Calculated properties

Q: What does DFT (LDA) give for Ti<sub>2</sub>Mo<sub>5</sub>S<sub>13</sub> (titanium molybdenum sulfide) in R3?
A: The net moment is 0.00 μB/atom.

Task: estimate the r2SCAN+U result for BaCu<sub>2</sub>MnO<sub>6</sub> (barium copper manganese oxide) in R-3 (remark: the magnetic order is undecided).
Answer: net moment 0.10 μB/atom

Task: estimate the DFT (r2SCAN) result for MgZn2-type Na<sub>2</sub>K.
Answer: net moment 0.00 μB/atom

Task: estimate the r2SCAN+rVV10 result for Ac3SbSe3 in R3c.
Answer: net moment 0.00 μB/atom

Task: estimate the DFT (r2SCAN) result for BaMo4As2 in Cmmm (remark: the magnetic order is undecided).
Answer: net moment 0.04 μB/atom

Q: What does DFT (r2SCAN) give for LuNdO<sub>2</sub>Se in Pnnm (remark: 4f moments left out)?
A: The net moment is 0.00 μB/atom.

Task: estimate the r2SCAN+rVV10 result for RbBiCl<sub>4</sub> (rubidium bismuth chloride) in P2/c.
Answer: net moment 0.00 μB/atom

Q: What does DFT (r2SCAN) give for the La-Pd compound La<sub>7</sub>Pd<sub>3</sub> in P6<sub>3</sub>mc?
A: The net moment is 0.00 μB/atom.